First-principles data

We ran HSE06 on AlSi8As (R3m) and found that its min[E<sub>CB2</sub>(k) − E<sub>CB1</sub>(k)] for k near the CBM (HSE06, up to 5 eV) is 0.29 eV. When monoclinic NiNaO<sub>2</sub> (temperature: 300) is calculated with r2SCAN+U (remark: without scattering by spins), the largest principal value of the r2SCAN+U BTE lattice thermal conductivity tensor at 300 K is 29.70 W/(m·K), the orientation-averaged κ<sub>ph</sub> at 300 K with all elements monoisotopic (Boltzmann transport, r2SCAN with a Hubbard U correction) is 17.36 W/(m·K), the lattice thermal conductivity along the a axis at 300 K from the Boltzmann transport equation with r2SCAN+U is 13.14 W/(m·K), the lattice contribution to the thermal conductivity along b at 300 K (Peierls–Boltzmann equation, r2SCAN with a Hubbard U correction) is 29.70 W/(m·K) and the c-axis lattice thermal conductivity at 300 K from the Boltzmann transport equation with r2SCAN+U is 8.59 W/(m·K). We ran r2SCAN on cubic Sn<sub>3</sub>Li<sub>8</sub>Na<sub>4</sub>P (Pm-3m, No. 221) and found that its G is 18 GPa and its Young's modulus is 45 GPa. We ran r2SCAN on triclinic Ti<sub>2</sub>Ni<sub>2</sub>YLa<sub>3</sub>O<sub>12</sub> (P-1, No. 2) and found that its compression modulus is 170 GPa.